Simulation summary

1. Al<sub>4</sub>Ga<sub>3</sub>N<sub>7</sub> (R3m): GGA-PBEsol (remark: without LO-TO splitting) highest Γ-point phonon frequency 830 cm⁻¹
2. Be<sub>2</sub>Si<sub>2</sub>P<sub>3</sub>Sb (C2): r²SCAN a 11.74 Å, lattice parameter b 5.286 Å, lattice constant c 5.296 Å, density ρ 3.256 g/cm^3, average nearest-neighbour interatomic distance 2.229 Å, β angle of the conventional unit cell 116.3 °
3. cristobalite-type AlPO<sub>4</sub> (I-4): OFR2 calculated min. direct gap 5.827 eV
4. CuCoBa<sub>4</sub>O<sub>6</sub> (C2/m): HISS (remark: doubtful: the cell and its end members may not have kept one structure) ΔH<sub>mix</sub> relative to Ba<sub>2</sub>CuO<sub>3</sub> (Immm) and Ba<sub>2</sub>CoO<sub>3</sub> (Immm) -59.67 meV per atom
5. NiAuCd2 (R3m): HISS DOS within ~0.2 eV of E<sub>F</sub> 0.310 states/eV per atom, Fermi-surface average of v<sub>F</sub> 9.485 10⁵ m/s
6. Sc<sub>6</sub>TeO<sub>12</sub> (R-3): rev-vdW-DF2 calculated min. direct gap 3.627 eV
7. AlZnRhIr (F-43m), biaxial ε<sub>∥</sub> = -1.6%, (110) plane: HSE DOS within ~0.2 eV of E<sub>F</sub> 0.186 states/eV per atom, Fermi-surface average of v<sub>F</sub> 12.13 10⁵ m/s, ΔE vs. the undeformed cell 9.800 meV per atom, ⟨σ<sub>∥</sub>⟩ (tension positive) -7.665 GPa
8. InZnAgLa (F-43m): vdW-DF3-opt2 E<sub>f</sub> -0.40 eV per atom
9. Al<sub>2</sub>GaScN<sub>4</sub> (P4mm), at p = 6 GPa: GGA-PBEsol calculated min. direct gap 0.591 eV
10. Zn<sub>2</sub>Mg<sub>2</sub>S<sub>3</sub>Se (Pm), under uniaxial strain of +1.6% in the [010] direction, other dimensions fixed: r²SCAN calculated min. direct gap 2.846 eV
11. TaNSe (R-3m): r2SCAN+D3(BJ) E<sub>f</sub> -1.16 eV per atom
12. ilmenite-type ZnTiO3 (R-3), +2.4% biaxial strain in the (0001) plane: r²SCAN strain along the (0001) plane normal -1.908 %
13. SnGe<sub>5</sub>C<sub>2</sub> (Cmm2): LAK DOS within ~0.2 eV of E<sub>F</sub> 0.086 states/eV per atom
14. Cs3H2F (Immm), +0.75% biaxial strain in the (001) plane: r²SCAN ΔE vs. the undeformed cell 0.276 meV per atom, ⟨σ<sub>∥</sub>⟩ (tension positive) 0.192 GPa
15. Al<sub>6</sub>Rh<sub>4</sub>NbTa (I4/mmm): r2SCAN-L DOS within ~0.4 eV of E<sub>F</sub> 0.374 states/eV per atom, ΔH<sub>mix</sub> relative to NbRh<sub>2</sub>Al<sub>3</sub> (P4/mmm) and TaRh<sub>2</sub>Al<sub>3</sub> (P4/mmm) 2.069 meV per atom
16. KNa2MgH5 (Immm): r2SCAN+D4 calculated min. direct gap 4.011 eV